Simulation summary

[DFT (r2SCAN)] Tl3H2F (I4/mmm), in the unit cell of K3H2F: mean distance to the nearest neighbour = 2.644 Å, mean distance from the Tl site to its 6 nearest neighbours = 2.759 Å
[DFT (r2SCAN)] BSi2Sb (I-42d), in the unit cell of BSi2As: mean distance to the nearest neighbour = 2.093 Å, mean distance from the Sb site to its 4 nearest neighbours = 2.493 Å
[DFT (r2SCAN)] Nb4Ni (C2/m), in the unit cell of Nb4Pd: mean distance to the nearest neighbour = 2.731 Å, mean distance from the Ni site to its 14 nearest neighbours = 2.997 Å
[rVV10] Cu2CrBr6 (R-3), in the unit cell of Cu2MoBr6: mean distance to the nearest neighbour = 2.402 Å, mean distance from the Cr site to its 6 nearest neighbours = 2.543 Å
[hybrid DFT (HSE06)] In4GaN5 (C2/m), in the unit cell of Sc4GaN5: mean distance to the nearest neighbour = 2.177 Å, mean distance from the In site to its 6 nearest neighbours = 2.242 Å
[DFT (r2SCAN)] Zr2Ir (I4/mcm), +1.5% shear strain between [100] and [001]: mean distance to the nearest neighbour = 2.790 Å, shortest distance from Zr to its first shell of neighbours = 2.790 Å, longest distance from Zr to its first shell of neighbours = 3.703 Å
[DFT (r2SCAN)] YTiInGa (F-43m), in the unit cell of YScInGa: mean distance to the nearest neighbour = 3.089 Å, mean distance from the Ti site to its 8 nearest neighbours = 3.089 Å
[DFT (r2SCAN)] Mg2Zn4TeSSe4 (C2/m), on the lattice of Mg2Cd4TeSSe4: mean distance to the nearest neighbour = 2.642 Å, mean distance from the Zn site to its 6 nearest neighbours = 2.814 Å
[DFT (r2SCAN)] ZrAu2Ga (Fm-3m), in the unit cell of ZrCu2Ga: mean distance to the nearest neighbour = 2.676 Å, mean distance from the Au site to its 8 nearest neighbours = 2.676 Å
[DFT (r2SCAN)] Ga5AlAs4Bi2 (P3m1), on the lattice of Ga5AlAs4Sb2: mean distance to the nearest neighbour = 2.476 Å, mean distance from the Bi site to its 4 nearest neighbours = 2.640 Å
[DFT (r2SCAN)] SnSi3O8 (C2/m), in the unit cell of GeSi3O8: mean distance to the nearest neighbour = 1.759 Å, mean distance from the Sn site to its 6 nearest neighbours = 1.960 Å
[DFT (r2SCAN)] HfPd5Zn (P4/mmm), on the lattice of NbPd5Zn: mean distance to the nearest neighbour = 2.583 Å, mean distance from the Hf site to its 12 nearest neighbours = 2.786 Å
[DFT (r2SCAN)] Ta2V2C3 (R3m), in the unit cell of Ta2Nb2C3: mean distance to the nearest neighbour = 2.170 Å, mean distance from the V site to its first shell of neighbours = 2.166 Å
[DFT (r2SCAN)] CaCo2O6 (P-31m), +2.25% uniaxial strain along [11-20], other dimensions held (remark: doubtful: the cells may differ in a second way, such as a distortion that only some of them made, so their differences needn't come from the stated change): mean distance to the nearest neighbour = 1.874 Å, shortest distance from Co to its first shell of neighbours = 1.808 Å, longest distance from Co to its first shell of neighbours = 1.851 Å
[DFT (r2SCAN)] TiNiAl2 (Cmcm), in the unit cell of ScNiAl2: mean distance to the nearest neighbour = 2.476 Å, mean distance from the Ti site to its 13 nearest neighbours = 2.979 Å
[DFT (r2SCAN)] Pb2MgSn2S5 (R-3m), in the unit cell of Pb2CdSn2S5: mean distance to the nearest neighbour = 2.874 Å, mean distance from the Mg site to its 6 nearest neighbours = 2.742 Å
[DFT (r2SCAN)] Ag2SnF6 (P-31m), on the lattice of Na2SnF6: mean distance to the nearest neighbour = 2.026 Å, mean distance from the Ag site to its 6 nearest neighbours = 2.312 Å
[hybrid DFT (HSE06)] Sr2Mn2OTe2F2 (I4/mmm), -1.5% axial strain along [110] at fixed cross-section: mean distance to the nearest neighbour = 2.472 Å, shortest distance from O to its first shell of neighbours = 2.099 Å, longest distance from O to its first shell of neighbours = 2.099 Å
[r2SCAN+D3(BJ)] TeOF2 (Pca21) (remark: doubtful: two programs disagree under rVV10): mean distance to the nearest neighbour = 1.884 Å, lattice constant a = 5.835 Å, lattice constant b = 7.866 Å, mean distance from the Te site to its 3 nearest neighbours = 1.891 Å
[DFT (PBEsol)] NaCl-type SnSe, +2.4% axial strain along [110] at fixed cross-section: mean distance to the nearest neighbour = 2.973 Å, shortest distance from Se to its first shell of neighbours = 2.973 Å, longest distance from Se to its first shell of neighbours = 3.009 Å
[hybrid DFT (HSE06)] HgMg3Se3Te (P3m1), +2.4% biaxial (11-20) strain at constant perpendicular cell length: mean distance to the nearest neighbour = 2.667 Å, shortest distance from Hg to its first shell of neighbours = 2.712 Å, longest distance from Hg to its first shell of neighbours = 2.801 Å
[DFT (r2SCAN)] TiTaNb2 (Pmmm), on the lattice of TiTaW2: mean distance to the nearest neighbour = 2.758 Å, mean distance from the Nb site to its 8 nearest neighbours = 2.772 Å
[DFT (r2SCAN)] ZrW2Si2 (P4/mbm), on the lattice of ZrTa2Si2: mean distance to the nearest neighbour = 2.611 Å, mean distance from the W site to its 6 nearest neighbours = 2.659 Å
[hybrid DFT (HSE06)] Pb2AlNbO6 (Fm-3m), in the unit cell of Ba2AlNbO6: mean distance to the nearest neighbour = 2.142 Å, mean distance from the Pb site to its 12 nearest neighbours = 2.811 Å